Relaxed structures from a DFT study of XeF2 adsorbed on bare Pd(111)

They can include metastable forms and reference structures, such as a clean host or a free molecule. Learned potentials proposed many of the starting structures, and made any amorphous part.

A slab (F2Pd64Xe), relaxed in r2SCAN+rVV10 with the first 32 atoms held:
67
Lattice="11.0037 0 0 -5.5019 9.5295 0 0 0 28" pbc="T T F"
Pd 0 1.589 5
Pd 2.751 1.589 5
Pd 5.503 1.589 5
Pd 8.254 1.589 5
Pd -1.375 3.971 5
Pd 1.375 3.971 5
Pd 4.127 3.971 5
Pd 6.878 3.971 5
Pd -2.751 6.354 5
Pd 0 6.354 5
Pd 2.751 6.354 5
Pd 5.503 6.354 5
Pd -4.127 8.736 5
Pd -1.375 8.736 5
Pd 1.375 8.736 5
Pd 4.127 8.736 5
Pd 1.375 0.794 7.246
Pd 4.127 0.794 7.246
Pd 6.878 0.794 7.246
Pd 9.629 0.794 7.246
Pd 0 3.177 7.246
Pd 2.751 3.177 7.246
Pd 5.503 3.177 7.246
Pd 8.254 3.177 7.246
Pd -1.375 5.559 7.246
Pd 1.375 5.559 7.246
Pd 4.127 5.559 7.246
Pd 6.878 5.559 7.246
Pd -2.751 7.942 7.246
Pd 0 7.942 7.246
Pd 2.751 7.942 7.246
Pd 5.503 7.942 7.246
Pd 2.77 0.001 9.538
Pd -1.371 2.387 9.478
Pd 1.381 2.374 9.465
Pd 4.13 2.38 9.472
Pd 6.885 2.38 9.47
Pd -2.738 4.755 9.476
Pd 0.017 4.764 9.536
Pd 2.759 4.759 9.468
Pd 5.498 4.755 9.495
Pd -4.122 7.143 9.47
Pd -1.372 7.143 9.465
Pd 1.38 7.144 9.467
Pd 4.136 7.146 9.47
Pd -5.496 9.524 9.469
Pd 0.007 9.523 9.472
Pd 2.747 9.521 9.495
Pd 2.74 1.521 11.738
Pd -0.009 1.551 11.717
Pd 5.526 1.587 11.705
Pd 8.269 1.582 11.732
Pd 1.343 3.973 11.717
Pd 4.194 3.997 11.734
Pd 6.896 3.96 11.732
Pd -2.768 6.331 11.716
Pd -0.003 6.296 11.722
Pd 2.78 6.354 11.704
Pd 5.521 6.355 11.736
Pd -4.155 8.698 11.745
Pd -1.418 8.736 11.732
Pd 4.153 8.723 11.737
Pd 1.443 8.76 11.732
Pd -1.404 3.933 11.777
F 2.697 3.121 13.235
F -0.049 7.88 13.235
Xe -1.161 4.097 14.7

A slab (F2Pd64Xe), relaxed in r2SCAN+rVV10 with the first 32 atoms held:
67
Lattice="11.0037 0 0 -5.5019 9.5295 0 0 0 28" pbc="T T F"
Pd 0 1.589 5
Pd 2.751 1.589 5
Pd 5.503 1.589 5
Pd 8.254 1.589 5
Pd -1.375 3.971 5
Pd 1.375 3.971 5
Pd 4.127 3.971 5
Pd 6.878 3.971 5
Pd -2.751 6.354 5
Pd 0 6.354 5
Pd 2.751 6.354 5
Pd 5.503 6.354 5
Pd -4.127 8.736 5
Pd -1.375 8.736 5
Pd 1.375 8.736 5
Pd 4.127 8.736 5
Pd 1.375 0.794 7.246
Pd 4.127 0.794 7.246
Pd 6.878 0.794 7.246
Pd 9.629 0.794 7.246
Pd 0 3.177 7.246
Pd 2.751 3.177 7.246
Pd 5.503 3.177 7.246
Pd 8.254 3.177 7.246
Pd -1.375 5.559 7.246
Pd 1.375 5.559 7.246
Pd 4.127 5.559 7.246
Pd 6.878 5.559 7.246
Pd -2.751 7.942 7.246
Pd 0 7.942 7.246
Pd 2.751 7.942 7.246
Pd 5.503 7.942 7.246
Pd 8.258 0 9.464
Pd -1.369 2.379 9.469
Pd 1.379 2.396 9.506
Pd 4.127 2.376 9.47
Pd 6.876 2.381 9.471
Pd -2.75 4.768 9.471
Pd 0.003 4.761 9.464
Pd 2.756 4.77 9.481
Pd 5.505 4.763 9.471
Pd -1.357 7.145 9.515
Pd 1.385 7.142 9.47
Pd 4.125 7.141 9.481
Pd -4.12 7.151 9.47
Pd -2.744 9.526 9.482
Pd 0.012 9.516 9.515
Pd 5.493 9.521 9.507
Pd 0.014 1.581 11.742
Pd 2.763 1.573 11.742
Pd 5.49 1.625 11.742
Pd 8.255 1.616 11.713
Pd 1.37 3.891 11.73
Pd 4.149 3.948 11.722
Pd -1.398 3.955 11.713
Pd 6.877 3.971 11.735
Pd -2.788 6.345 11.742
Pd 2.813 6.318 11.711
Pd 5.533 6.345 11.722
Pd -0.075 6.363 11.703
Pd -4.107 8.733 11.743
Pd 1.33 8.796 11.703
Pd 4.193 8.78 11.73
Pd -1.41 8.756 11.785
F 1.163 5.444 13.233
F 2.745 8.187 13.233
Xe -1.109 8.583 14.711

A slab (F2Pd64Xe), relaxed in r2SCAN+rVV10 with the first 32 atoms held:
67
Lattice="11.0037 0 0 -5.5019 9.5295 0 0 0 28" pbc="T T F"
Pd 0 1.589 5
Pd 2.751 1.589 5
Pd 5.503 1.589 5
Pd 8.254 1.589 5
Pd -1.375 3.971 5
Pd 1.375 3.971 5
Pd 4.127 3.971 5
Pd 6.878 3.971 5
Pd -2.751 6.354 5
Pd 0 6.354 5
Pd 2.751 6.354 5
Pd 5.503 6.354 5
Pd -4.127 8.736 5
Pd -1.375 8.736 5
Pd 1.375 8.736 5
Pd 4.127 8.736 5
Pd 1.375 0.794 7.246
Pd 4.127 0.794 7.246
Pd 6.878 0.794 7.246
Pd 9.629 0.794 7.246
Pd 0 3.177 7.246
Pd 2.751 3.177 7.246
Pd 5.503 3.177 7.246
Pd 8.254 3.177 7.246
Pd -1.375 5.559 7.246
Pd 1.375 5.559 7.246
Pd 4.127 5.559 7.246
Pd 6.878 5.559 7.246
Pd -2.751 7.942 7.246
Pd 0 7.942 7.246
Pd 2.751 7.942 7.246
Pd 5.503 7.942 7.246
Pd 0.001 0 9.48
Pd 2.752 -0.001 9.478
Pd 5.503 0 9.478
Pd -1.373 2.382 9.478
Pd 1.376 2.382 9.478
Pd 4.128 2.382 9.479
Pd 6.879 2.382 9.479
Pd -2.75 4.765 9.478
Pd 0.002 4.77 9.488
Pd 2.753 4.764 9.478
Pd 5.503 4.765 9.479
Pd -4.125 7.148 9.479
Pd -1.37 7.144 9.489
Pd 1.372 7.144 9.488
Pd 4.127 7.147 9.478
Pd 2.753 9.528 9.478
Pd 0.011 1.58 11.737
Pd 2.762 1.583 11.736
Pd 5.514 1.585 11.736
Pd 8.265 1.582 11.736
Pd -1.369 3.955 11.73
Pd 1.391 3.956 11.731
Pd 4.139 3.964 11.737
Pd 6.887 3.963 11.736
Pd -2.752 6.348 11.732
Pd 2.772 6.348 11.731
Pd 5.513 6.347 11.736
Pd -4.118 8.731 11.738
Pd -1.371 8.74 11.732
Pd 1.393 8.739 11.73
Pd 4.14 8.73 11.737
Pd 0.01 6.348 11.768
F -0.05 6.38 13.911
Xe 0.144 6.176 16.097
F 0.332 5.979 18.142

A slab (F2Pd64Xe), relaxed in rev-vdW-DF2 with the first 32 atoms held:
67
Lattice="11.0752 0 0 -5.5376 9.5914 0 0 0 28.182" pbc="T T F"
Pd 0 1.599 5.033
Pd 2.769 1.599 5.033
Pd 5.539 1.599 5.033
Pd 8.308 1.599 5.033
Pd -1.384 3.997 5.033
Pd 1.384 3.997 5.033
Pd 4.154 3.997 5.033
Pd 6.923 3.997 5.033
Pd -2.769 6.395 5.033
Pd 0 6.395 5.033
Pd 2.769 6.395 5.033
Pd 5.539 6.395 5.033
Pd -4.154 8.793 5.033
Pd -1.384 8.793 5.033
Pd 1.384 8.793 5.033
Pd 4.154 8.793 5.033
Pd 1.384 0.799 7.293
Pd 4.154 0.799 7.293
Pd 6.923 0.799 7.293
Pd 9.692 0.799 7.293
Pd 0 3.198 7.293
Pd 2.769 3.198 7.293
Pd 5.539 3.198 7.293
Pd 8.308 3.198 7.293
Pd -1.384 5.595 7.293
Pd 1.384 5.595 7.293
Pd 4.154 5.595 7.293
Pd 6.923 5.595 7.293
Pd -2.769 7.994 7.293
Pd 0 7.994 7.293
Pd 2.769 7.994 7.293
Pd 5.539 7.994 7.293
Pd 2.765 0.002 9.538
Pd 5.534 0.003 9.537
Pd 8.304 0.001 9.537
Pd 11.072 0.002 9.539
Pd -1.386 2.4 9.537
Pd 1.38 2.401 9.538
Pd 4.15 2.4 9.539
Pd 6.92 2.4 9.539
Pd -0.002 4.804 9.549
Pd 2.767 4.798 9.537
Pd 5.535 4.799 9.539
Pd 8.303 4.798 9.537
Pd -4.156 7.197 9.538
Pd -1.382 7.193 9.55
Pd 1.376 7.192 9.549
Pd 4.149 7.197 9.537
Pd 0.002 1.596 11.808
Pd 2.771 1.599 11.807
Pd 5.54 1.601 11.807
Pd 8.309 1.598 11.807
Pd -1.388 3.986 11.8
Pd 1.391 3.987 11.801
Pd 4.157 3.995 11.808
Pd 6.922 3.995 11.807
Pd -2.779 6.394 11.801
Pd 0.001 6.395 11.847
Pd 2.781 6.394 11.801
Pd 5.539 6.394 11.807
Pd -4.154 8.793 11.808
Pd -1.389 8.802 11.802
Pd 1.392 8.801 11.8
Pd 4.157 8.793 11.808
F -0.06 6.432 13.997
Xe 0.135 6.222 16.228
F 0.321 6.019 18.308

A slab (F2Pd64Xe), relaxed in vdW-DF2 with the first 32 atoms held:
67
Lattice="11.5682 0 0 -5.7841 10.0183 0 0 0 29.4364" pbc="T T F"
Pd 0 1.671 5.257
Pd 2.892 1.671 5.257
Pd 5.785 1.671 5.257
Pd 8.677 1.671 5.257
Pd -1.446 4.175 5.257
Pd 1.445 4.175 5.257
Pd 4.339 4.175 5.257
Pd 7.231 4.175 5.257
Pd -2.892 6.68 5.257
Pd 0 6.68 5.257
Pd 2.892 6.68 5.257
Pd 5.785 6.68 5.257
Pd -4.339 9.184 5.257
Pd -1.446 9.184 5.257
Pd 1.445 9.184 5.257
Pd 4.339 9.184 5.257
Pd 1.445 0.835 7.618
Pd 4.339 0.835 7.618
Pd 7.231 0.835 7.618
Pd 10.123 0.835 7.618
Pd 0 3.34 7.618
Pd 2.892 3.34 7.618
Pd 5.785 3.34 7.618
Pd 8.677 3.34 7.618
Pd -1.446 5.844 7.618
Pd 1.445 5.844 7.618
Pd 4.339 5.844 7.618
Pd 7.231 5.844 7.618
Pd -2.892 8.349 7.618
Pd 0 8.349 7.618
Pd 2.892 8.349 7.618
Pd 5.785 8.349 7.618
Pd -0.001 0.001 9.96
Pd 2.892 -0.001 9.959
Pd 5.783 0.001 9.959
Pd 8.676 0 9.959
Pd -1.446 2.506 9.959
Pd 1.444 2.506 9.959
Pd 4.337 2.505 9.96
Pd 7.23 2.505 9.96
Pd -2.892 5.011 9.959
Pd 0 5.018 9.975
Pd 2.893 5.01 9.959
Pd 5.784 5.011 9.96
Pd -4.337 7.515 9.959
Pd -1.438 7.51 9.978
Pd 1.439 7.51 9.975
Pd 4.336 7.515 9.958
Pd 0.007 1.663 12.329
Pd 2.899 1.667 12.327
Pd 5.792 1.67 12.327
Pd 8.683 1.666 12.328
Pd -1.446 4.156 12.319
Pd 1.46 4.156 12.32
Pd 4.348 4.17 12.328
Pd 7.235 4.169 12.327
Pd -2.905 6.677 12.323
Pd 2.916 6.677 12.32
Pd 5.791 6.675 12.328
Pd -4.336 9.183 12.33
Pd -1.45 9.197 12.323
Pd 1.463 9.194 12.319
Pd 4.349 9.182 12.329
Pd 0.004 6.679 12.376
F 0.011 6.657 14.5
Xe 0.188 6.458 16.923
F 0.366 6.259 19.126

A slab (F2Pd64Xe), relaxed in rev-vdW-DF2 with the first 32 atoms held:
67
Lattice="11.0752 0 0 -5.5376 9.5914 0 0 0 28.182" pbc="T T F"
Pd 0 1.599 5.033
Pd 2.769 1.599 5.033
Pd 5.539 1.599 5.033
Pd 8.308 1.599 5.033
Pd -1.384 3.997 5.033
Pd 1.384 3.997 5.033
Pd 4.154 3.997 5.033
Pd 6.923 3.997 5.033
Pd -2.769 6.395 5.033
Pd 0 6.395 5.033
Pd 2.769 6.395 5.033
Pd 5.539 6.395 5.033
Pd -4.154 8.793 5.033
Pd -1.384 8.793 5.033
Pd 1.384 8.793 5.033
Pd 4.154 8.793 5.033
Pd 1.384 0.799 7.293
Pd 4.154 0.799 7.293
Pd 6.923 0.799 7.293
Pd 9.692 0.799 7.293
Pd 0 3.198 7.293
Pd 2.769 3.198 7.293
Pd 5.539 3.198 7.293
Pd 8.308 3.198 7.293
Pd -1.384 5.595 7.293
Pd 1.384 5.595 7.293
Pd 4.154 5.595 7.293
Pd 6.923 5.595 7.293
Pd -2.769 7.994 7.293
Pd 0 7.994 7.293
Pd 2.769 7.994 7.293
Pd 5.539 7.994 7.293
Pd -1.383 2.405 9.538
Pd 1.386 2.393 9.526
Pd 4.153 2.398 9.532
Pd 6.926 2.398 9.529
Pd -2.76 4.788 9.536
Pd 2.772 4.793 9.529
Pd -4.152 7.192 9.529
Pd -1.385 7.192 9.526
Pd 1.386 7.193 9.528
Pd 4.159 7.194 9.53
Pd -5.536 9.588 9.528
Pd 0.003 9.587 9.533
Pd 2.783 0.005 9.594
Pd 0.011 4.798 9.594
Pd 5.531 4.789 9.554
Pd 2.762 9.586 9.554
Pd 2.755 1.54 11.812
Pd -0.015 1.567 11.786
Pd 5.558 1.602 11.775
Pd 8.316 1.597 11.801
Pd 1.352 4.001 11.791
Pd 4.209 4.024 11.807
Pd 6.934 3.99 11.802
Pd -0.007 6.346 11.796
Pd -2.791 6.376 11.785
Pd 2.793 6.4 11.774
Pd 5.55 6.4 11.806
Pd -4.184 8.762 11.813
Pd -1.427 8.795 11.806
Pd 1.44 8.819 11.806
Pd 4.171 8.785 11.807
Pd -1.414 3.966 11.85
F 2.713 3.137 13.351
F -0.053 7.926 13.352
Xe -1.169 4.127 14.83

A slab (F2Pd64Xe), relaxed in vdW-DF2 with the first 32 atoms held:
67
Lattice="11.5682 0 0 -5.7841 10.0183 0 0 0 29.4364" pbc="T T F"
Pd 0 1.671 5.257
Pd 2.892 1.671 5.257
Pd 5.785 1.671 5.257
Pd 8.677 1.671 5.257
Pd -1.446 4.175 5.257
Pd 1.445 4.175 5.257
Pd 4.339 4.175 5.257
Pd 7.231 4.175 5.257
Pd -2.892 6.68 5.257
Pd 0 6.68 5.257
Pd 2.892 6.68 5.257
Pd 5.785 6.68 5.257
Pd -4.339 9.184 5.257
Pd -1.446 9.184 5.257
Pd 1.445 9.184 5.257
Pd 4.339 9.184 5.257
Pd 1.445 0.835 7.618
Pd 4.339 0.835 7.618
Pd 7.231 0.835 7.618
Pd 10.123 0.835 7.618
Pd 0 3.34 7.618
Pd 2.892 3.34 7.618
Pd 5.785 3.34 7.618
Pd 8.677 3.34 7.618
Pd -1.446 5.844 7.618
Pd 1.445 5.844 7.618
Pd 4.339 5.844 7.618
Pd 7.231 5.844 7.618
Pd -2.892 8.349 7.618
Pd 0 8.349 7.618
Pd 2.892 8.349 7.618
Pd 5.785 8.349 7.618
Pd 1.451 2.499 9.948
Pd 7.233 2.504 9.949
Pd -4.336 7.513 9.948
Pd -1.443 7.512 9.948
Pd 4.343 7.514 9.949
Pd -5.78 10.015 9.948
Pd 2.91 0.002 10.027
Pd -1.444 2.509 9.953
Pd 4.335 2.505 9.957
Pd -2.883 5.003 9.952
Pd 0.016 5.01 10.022
Pd 2.895 5.005 9.952
Pd 5.776 5.001 9.981
Pd 1.444 7.515 9.953
Pd 0.002 10.013 9.956
Pd 2.883 10.011 9.982
Pd -0.022 1.636 12.305
Pd 2.87 1.582 12.341
Pd 5.809 1.68 12.291
Pd 8.695 1.678 12.325
Pd 1.383 4.191 12.316
Pd 4.432 4.225 12.333
Pd 7.256 4.17 12.326
Pd -0.016 6.598 12.322
Pd -2.919 6.655 12.304
Pd 2.922 6.691 12.29
Pd 5.805 6.691 12.328
Pd -4.378 9.145 12.34
Pd -1.517 9.198 12.334
Pd 1.54 9.233 12.332
Pd 4.368 9.179 12.33
Pd -1.485 4.136 12.357
F 2.841 3.312 13.825
F -0.044 8.31 13.825
Xe -1.124 4.379 15.717
